When the Ce-Pt-Bi compound CePtBi (F4̄3m, cubic) is calculated with r2SCAN, the ρ_calc is 11.16 g/cm³, the energy above the convex hull of competing phases is -96 meV per atom and the cohesive energy E_c is 5.10 eV atom⁻¹.
When magnesium iron molybdenum oxide (MgFeMo₂O₈) (C2/m, monoclinic) is calculated with r2SCAN+U, the ρ_calc is 4.34 g/cm³ and the energy above the convex hull of competing phases is 15 meV per atom.
We ran optB86b-vdW on ScOCl (Pmmn, orthorhombic) and found that its ρ_calc is 2.88 g/cm³ and its energy above the convex hull of competing phases is 18 meV per atom.
When NaAgTe (Pnma) is calculated with PBE, the ρ_calc is 5.54 g/cm³, the energy above the convex hull of competing phases is -39 meV per atom and the cohesive energy E_c is 2.56 eV atom⁻¹.
When the Li-Pd-Pb compound Li₂PdPb (F4̄3m, cubic) is calculated with r2SCAN, the ρ_calc is 8.02 g/cm³, the cohesive energy E_c is 2.98 eV atom⁻¹ and the electronic density of states at the Fermi level N(E_F) is 0.33 per eV per atom.
When Ni2ZrS4 (C2/m) is calculated with r2SCAN+rVV10, the ρ_calc is 4.57 g/cm³ and the cohesive energy E_c is 5.01 eV atom⁻¹.
We ran r2SCAN on strontium iodide (SrI₂) (Pnma, orthorhombic) and found that its ρ_calc is 4.77 g/cm³, its energy above the convex hull of competing phases is 41 meV per atom and its cohesive energy E_c is 3.35 eV atom⁻¹. When SrI2 (Pbca) is measured, the density is 4.42 g/cm³ and the cohesive energy is 224.2 kcal/mol.
We ran r2SCAN on the Li-Sr-Eu-Bi compound Li₂SrEuBi₂ (P3̄m1, trigonal) and found that its ρ_calc is 6.43 g/cm³, its energy above the convex hull of competing phases is 13 meV per atom and its cohesive energy E_c is 2.92 eV atom⁻¹.
When Ba₅Bi₂O₉Cl₂ (R32, rhombohedral) is calculated with r2SCAN, the ρ_calc is 5.49 g/cm³, the energy above the convex hull of competing phases is 13 meV per atom and the cohesive energy E_c is 4.66 eV atom⁻¹.
We ran r2SCAN on high-temperature hexagonal CsCuCl₃ (P6₃/mmc, hexagonal) and found that its ρ_calc is 3.77 g/cm³, its energy above the convex hull of competing phases is 39 meV per atom, its cohesive energy E_c is 3.07 eV atom⁻¹ and its electronic density of states at the Fermi level N(E_F) is 0.72 per eV per atom.
When the Sc-Pt-Sn compound ScPtSn (P6̄2c, hexagonal) is calculated with r2SCAN, the ρ_calc is 10.20 g/cm³, the cohesive energy E_c is 5.40 eV atom⁻¹ and the electronic density of states at the Fermi level N(E_F) is 0.44 per eV per atom.
When ZrHg₂GeTe (P4/nmm, tetragonal) is calculated with r2SCAN, the ρ_calc is 9.26 g/cm³, the energy above the convex hull of competing phases is 6 meV per atom, the cohesive energy E_c is 3.08 eV atom⁻¹ and the electronic density of states at the Fermi level N(E_F) is 0.23 per eV per atom.